formula & symmetry & system & theory & remark & result & experiment \\
\hline
BiSb3Se2Te4 & - & Ti substituting for Sb (site 2 of 3) in a sheet, 1 out of 6 & SCAN & doubtful & ionization energy 4.6 eV & - \\
PtTe & R-3m & atomically thin sheet, 2 layers thick & rev-vdW-DF2 & - & density of states within about 0.2 eV of the Fermi level 0.467 states/eV per atom & - \\
Al4HfZrC5 & R3m & B substituting for C (site 4 of 5), 1 in 15 & PBEsol & - & density of states within about 0.4 eV of the Fermi level 0.213 states/eV per atom & - \\
Sn4Ge3 & C2/m & - & PBEsol & - & formation energy 0.1 eV per atom & - \\
SnMg2S3 & P-3m1 & (10-10) surface, 16.4 Å thin film & r²SCAN & - & surface energy 0.7 J/m² & - \\
AgAu & R-3m & - & PBEsol & - & density of states within about 0.2 eV of the Fermi level 0.273 states/eV per atom; mean Fermi velocity 13.43 10⁵ m/s & - \\
rutile GeO2 & - & (100) surface, 8.8 Å thin film & PBE+D3(BJ) & - & electron affinity 6.7 eV & - \\
WGeSi & Fmm2 & - & MACE-MPA-0 (machine-learned potential) & without LO-TO splitting & highest zone-center phonon 334 cm⁻¹ & - \\
WTaO4 & Cmmm & (010) surface, 7.1 Å thin film & PBE & - & work function 5.2 eV & - \\
Zn2SSe & P3m1 & (11-20) surface, 7.9 Å thin film & PET-OMAD-S (machine-learned potential) & - & surface energy 0.4 J/m² & - \\
Ta2O5 & Pmmn & (100) surface, 5.8 Å film & PBE & - & ionization energy 6.1 eV & - \\
Pb2SnGe3 & I-4m2 & (100) surface, 4.5 Å thin film & LDA & - & ionization energy 4.6 eV & - \\
InGa2AlP4 & Cm & neutral Ga vacancy (site 1 of 2), 32-atom cell, from the pure elements & MACE-MPA-0 (machine-learned potential) & - & formation energy 3.1 eV & - \\
Al4PAs2Sb & Cm & - & LDA & - & theoretical band gap 0.8 eV & - \\
zinc blende GaAs & - & (110) surface, 16.3 Å thin film & WC & - & theoretical smallest direct gap 0.710 eV & bulk GaAs (sphalerite, F-43m): band gap 1.43 eV (at Γ) \\
SnGeSe4 & C2/m & atomically thin sheet, 3 layers thick & PBE+D3(BJ) & - & theoretical band gap 0.2 eV & - \\